DFT results

Q: What does r²SCAN + spin-orbit coupling give for VMnRh4Ga2 (P4/mmm)?
A: The orbital moment per V atom (M ∥ c) is 0.005 μ_B, the orbital moment per Mn atom (M ∥ c) is 0.019 μ_B, the orbital moment per Rh atom (M ∥ c) is 0.001 μ_B, the V orbital magnetic moment (spin quantization axis along a) is 0.004 μ_B, the Mn orbital magnetic moment (spin quantization axis along a) is 0.021 μ_B and the Rh orbital magnetic moment (spin quantization axis along a) is 0.004 μ_B.

Q: What does r²SCAN + spin-orbit coupling give for IrPdPt6 (P4/mmm)?
A: The orbital moment per Ir atom (M ∥ c) is 0.080 μ_B, the orbital moment per Pd atom (M ∥ c) is -0.002 μ_B, the orbital magnetic moment of iridium with spins along [110] is 0.098 μ_B and the orbital magnetic moment of palladium with spins along [110] is -0.015 μ_B.

Q: What does r²SCAN + spin-orbit coupling give for MnGa2I2Cl6 (C2/m)?
A: The Mn orbital moment for magnetization along [−0.52 0 1] is 0.004 μ_B and the Mn orbital moment for magnetization along the b axis is 0.005 μ_B.

Task: estimate the r²SCAN + spin-orbit coupling result for Ta2CrPt9 (P4/mmm).
Answer: orbital moment per Ta atom (M ∥ c) -0.020 μ_B, orbital moment per Cr atom (M ∥ c) 0.066 μ_B, Ta orbital magnetic moment (spin quantization axis along a) -0.022 μ_B and Cr orbital magnetic moment (spin quantization axis along a) 0.043 μ_B

Q: What does r²SCAN + spin-orbit coupling give for BaYMn2S5 (P4/mmm)?
A: The orbital moment per Mn atom (M ∥ c) is 0.000 μ_B and the Mn orbital magnetic moment (spin quantization axis along a) is 0.007 μ_B.

Q: What does r²SCAN + spin-orbit coupling give for NiAs-type FeN (P63/mmc)?
A: The orbital moment per Fe atom (M ∥ c) is 0.033 μ_B and the Fe orbital magnetic moment (spin quantization axis along a) is 0.023 μ_B.

Task: estimate the r²SCAN + spin-orbit coupling result for Hf2NbMn (P4/mmm).
Answer: orbital moment per Hf atom (M ∥ c) -0.013 μ_B, orbital moment per Mn atom (M ∥ c) -0.026 μ_B and Hf orbital magnetic moment (spin quantization axis along a) -0.037 μ_B

Task: estimate the r²SCAN + spin-orbit coupling result for FeRh4Ge2 (R-3m).
Answer: orbital moment per Fe atom (M ∥ c) 0.058 μ_B and Fe orbital magnetic moment (spin quantization axis along a) 0.051 μ_B